film of tetragonal TiAl(101) on hexagonal Mg(0001) | r2SCAN+rVV10 | work per unit area to separate the interface into two free surfaces 2.04 J/m2 | shortest interatomic distance across the interface 2.69 Å | junction contact potential 0.565 eV
Fm-3m HfC(100) on I-42d CuAlTe2(001) | r2SCAN+rVV10 | shortest interatomic distance across the interface 2.35 Å